DFT results

[r2SCAN meta-GGA] Tl4RaSe7 (Pmn21): shear modulus μ = 7 GPa, Young's modulus = 20 GPa
[GGA-PBEsol] CaAg2 (Imma): shear modulus μ = 18 GPa, Young's modulus = 49 GPa
[r2SCAN meta-GGA] NbZn2Al (P4/mmm): shear modulus μ = 93 GPa, Young's modulus = 227 GPa
[r2SCAN meta-GGA] LaBO3 (Pnma): shear modulus μ = 52 GPa, Young's modulus = 134 GPa
[r2SCAN meta-GGA] Mn4AlSi3 (R3): shear modulus μ = 83 GPa, Young's modulus = 213 GPa
[r2SCAN+rVV10] Cd2ZnSe2S (Cmc21): shear modulus μ = 19 GPa, Young's modulus = 52 GPa
[r2SCAN meta-GGA] ZnAl2Te4 (I-4): shear modulus μ = 22 GPa, Young's modulus = 54 GPa
[r2SCAN+rVV10] Mg4Se3S (R3m): shear modulus μ = 18 GPa, Young's modulus = 48 GPa
[r2SCAN+rVV10] LaZnSnAs (I4/mmm): shear modulus μ = 34 GPa, Young's modulus = 87 GPa
[r2SCAN+rVV10] Mg2CdTe3 (P3m1): shear modulus μ = 13 GPa, Young's modulus = 36 GPa
[r2SCAN+rVV10] NaGa3SnP4 (P3m1): shear modulus μ = 39 GPa, Young's modulus = 97 GPa
[r2SCAN+rVV10] Be2PF (R-3m): shear modulus μ = 61 GPa, Young's modulus = 150 GPa
[r2SCAN+rVV10] CuSbTe (C2/m): shear modulus μ = 13 GPa, Young's modulus = 33 GPa
[r2SCAN meta-GGA] Ag6GeSi2O9 (P212121): shear modulus μ = 21 GPa, Young's modulus = 57 GPa
[r2SCAN meta-GGA] Cs3YSb2 (Ibam): shear modulus μ = 6 GPa, Young's modulus = 15 GPa
[r2SCAN meta-GGA] Ba8Pb2Sn3Sb3O24 (Pm-3m): shear modulus μ = 78 GPa, Young's modulus = 197 GPa
[r2SCAN+U] NiMn2GeO6 (R3): shear modulus μ = 87 GPa, Young's modulus = 227 GPa
[r2SCAN+rVV10] K5(O2)Br3 (C2/m): shear modulus μ = 7 GPa, Young's modulus = 19 GPa
[r2SCAN meta-GGA] rocksalt YTe (Fm-3m): shear modulus μ = 26 GPa, Young's modulus = 69 GPa
[GGA-PBEsol] Zr3NiAl2N (Fd-3m): shear modulus μ = 110 GPa, Young's modulus = 269 GPa
[r2SCAN meta-GGA] Ba9La2Ti12O36 (P3m1): shear modulus μ = 56 GPa, Young's modulus = 146 GPa
[r2SCAN meta-GGA] Ti3Po2O10 (Pbcn): shear modulus μ = 68 GPa, Young's modulus = 177 GPa
[r2SCAN+rVV10] In2TiSe5 (P-1): shear modulus μ = 20 GPa, Young's modulus = 52 GPa
[r2SCAN meta-GGA] TaMoN (P4/nmm): shear modulus μ = 184 GPa, Young's modulus = 465 GPa
[r2SCAN+U] NbMoO4 (P212121): shear modulus μ = 68 GPa, Young's modulus = 182 GPa
[r2SCAN meta-GGA] CoNi3H8 (Pm-3m): shear modulus μ = 49 GPa, Young's modulus = 134 GPa
[r2SCAN meta-GGA] Ti2BeB3 (P6/mmm): shear modulus μ = 225 GPa, Young's modulus = 504 GPa
[r2SCAN meta-GGA] Ru3Ge4As3 (Im-3m): shear modulus μ = 107 GPa, Young's modulus = 261 GPa
[r2SCAN meta-GGA] MnOsAl3 (P4/mmm): shear modulus μ = 95 GPa, Young's modulus = 236 GPa
[r2SCAN meta-GGA] Na5B6C6 (P-31m): shear modulus μ = 85 GPa, Young's modulus = 209 GPa
[r2SCAN+rVV10] K3BaHf2W2O12 (P-4m2): shear modulus μ = 119 GPa, Young's modulus = 297 GPa
[r2SCAN meta-GGA] LuHfN2 (P4/mmm): shear modulus μ = 180 GPa, Young's modulus = 430 GPa